Computed values

compound, space group, case, functional, result, measured
rock-salt NaBr, -, "selenium incorporated on the bromine sublattice, 1 in 16", PBE, lattice constant a 6.041 Å; mean distance from the doped site to its 6 nearest neighbours 3.036 Å; change in volume per atom 0.279 %, -
GeTiO4, "P-421m, tetragonal", "niobium incorporated on the titanium sublattice, 1 in 4", r2SCAN, lattice constant a 4.509 Å; lattice constant c 5.960 Å; mean distance from the doped site to its 6 nearest neighbours 2.007 Å; change in volume per atom 1.878 %, -
ε-Lu2S3, -, -, r2SCAN, lattice constant a 6.715 Å; lattice constant c 18.19 Å; density 6.255 g/cm³; mean distance to the nearest neighbour 2.647 Å; mean distance from S to its 4 nearest neighbours 2.685 Å, "a = 6.722, c = 18.16 Å (ε, Al2O3 structure), density = 6.25 g/cm³ (corundum, X-ray density, X-ray diffraction)"
InAlSc2N4, "P2/m, monoclinic", "titanium incorporated on the aluminum sublattice, 1 in 4", PBEsol, lattice constant a 5.373 Å; lattice constant b 3.155 Å; lattice constant c 5.473 Å; mean distance from the doped site to its 6 nearest neighbours 2.170 Å; change in volume per atom 0.385 %, -
PtMnSb, "F-43m, cubic", "lead incorporated on the antimony sublattice, 1 in 8", PBE, lattice constant a 6.240 Å; mean distance from the doped site to its 4 nearest neighbours 2.776 Å; change in volume per atom 0.612 %, -
delafossite RhCuO2, -, -, r2SCAN, lattice constant a 3.089 Å; lattice constant c 17.07 Å; density 7.008 g/cm³; mean distance to the nearest neighbour 1.887 Å; shortest distance between two atoms 1.833 Å, "a = 3.075, c = 17.165 Å (CsCl2I type)"
Pb2SSe, "P4/mmm, tetragonal", -, r2SCAN, lattice constant a 4.301 Å; lattice constant c 6.078 Å; density 7.760 g/cm³; mean distance to the nearest neighbour 3.039 Å; shortest distance between two atoms 3.039 Å, -
hexagonal TaB2, -, "phosphorus incorporated on the boron sublattice, under +0.75% of biaxial strain in the (0001) plane, 6.25% P", PBE, lattice constant a 3.121 Å; lattice constant c 3.392 Å; mean distance from the doped site to its 3 nearest neighbours 1.914 Å; change in volume per atom 2.649 %, -